Computed values

[MACE-MPA-0 (machine-learned potential)] (0 0 1) orthorhombic silver selenate surface (#70), film 6.3 angstroms in thickness: surface energy per unit area = 0.3 J m-2